Simulation summary

HfNb5C4 (C2/m), interstitial Na / DFT (r2SCAN) / binding energy (BE) of one additional Na atom: -5.24 eV / voltage on addition of one Na atom: -5.24 V / ΔV on adding one Na atom: 12.6 Å³ / change in total magnetic moment of the cell on adding one Na atom: 0.00 μB
(31-1)-oriented Ta6W3Re surface (P2_1/m, No. 11) / DFT (r2SCAN) / surface energy per unit area: 3.01 J/m²
(111)-oriented TiCoPt2 surface (P4/mmm, No. 123) / RPBE / hydrogen adsorption energy calculated with the RPBE functional: -0.49 eV / sulfur adsorption energy calculated with the RPBE functional: -1.91 eV / RPBE adsorption energy of H relative to that of S: 1.42 eV
stannite-type Cu2ZnSiSe4 / hybrid DFT (HSE06) / theoretical minimum direct energy gap: 1.61 eV / theoretical SOC-corrected band gap: 1.54 eV; vs measured: Cu2ZnSiSe4 (orthorhombic, wurtzite-derived, Pmn21): band gap = 2.2 eV; Cu2ZnSiSe4 (wurtz-stannite, Pmn21): smallest direct gap = 2.35 eV (300 K)
Li4GaGe (Amm2) / DFT (r2SCAN) / shear modulus G: 34 GPa / Young modulus: 79 GPa
CrP4 (C2/c, No. 15) / DFT (r2SCAN) / elongation of the Wulff shape: 1.22 / Wulff shape flatness: 1.189 / percentage of total facet area from the dominant form in the equilibrium morphology: 46 % / area-weighted mean surface energy from the Wulff construction: 0.70 J/m² / 5 nm particle formation energy: -0.215 eV/atom
Ga4SnSb2Te (I-4) / derived from HSE06, and from the study of doping limits (r2SCAN+rVV10, against HSE06's band edges) / energy difference between the n-type and p-type doping limits: 0.13 eV
NaTbSi2O6 (P-1), (001) surface / DFT (r2SCAN) (remark: 4f levels left out) / semilocal electron affinity χ = E_vac − EC: 1.04 eV / E_vac − E_VBM (semilocal DFT): 5.94 eV
ZnIn2GeN4 (I-42m) / DFT (r2SCAN) / theoretical density: 6.56 g/cc / energy above the convex hull of competing phases: 45 meV/atom / atomization energy per atom: 3.82 eV/atom
Gd2Mo3O12 (P-421m), interstitial Zn / DFT (r2SCAN) / binding energy (BE) of one additional Zn atom: -1.36 eV / voltage on addition of one Zn atom: -0.68 V / ΔV on adding one Zn atom: -3.7 Å³ / change in total magnetic moment of the cell on adding one Zn atom: 0.00 μB
Rh16Pt7Cu (Cm, No. 8) / DFT (r2SCAN) / enthalpy of formation: -0.01 eV/atom
wolframite InTaO4 (P2/c), neutral Ta vacancy, Ta-rich / DFT (r2SCAN) / ΔEf: 16.05 eV
YCoGe (Pnma) / DFT (r2SCAN) / atomic volume: 17.9 Å³/atom
Cu5Nb24S40 (Cm, No. 8) / DFT (r2SCAN) / enthalpy of formation: -1.18 eV/atom
Cd2ZnTe2Se (Cc, No. 9) / r2SCAN+rVV10 / enthalpy of formation: -0.58 eV/atom
MgMnB2O5 (P-1, No. 2) / a learned potential, on slabs that it relaxed and DFT didn't / Wulff-averaged surface energy from slabs optimized by a machine learning interatomic potential without DFT relaxation: 0.76 J/m² / percentage area of the dominant form in the equilibrium habit, from slabs optimised with a machine-learned interatomic potential and not DFT: 42 % / Wulff shape flatness (MLIP-relaxed slabs, no DFT relaxation): 1.62 / equilibrium morphology elongation (slabs optimised with an ML potential, not with DFT): 1.2 / Wulff shape sphericity (MLIP-relaxed slabs, no DFT relaxation): 0.78